DFT results

* orthorhombic Hf2ZrIn3(010) surface (Cmmm), 13.1 Å thick: optB88-vdW (remark: doubtful: it includes the strain energy of another functional's geometry) surface energy 1.40 J/m²
* tetragonal Ta3Nb2Au (P4/mmm), neutral Ta vacancy (V_Ta) (next to 4 Au, 4 Nb and 6 Ta), periodic cell with 24 atoms: DFT-PBEsol density of states within about 0.4 eV of the Fermi level 0.980 states/eV per atom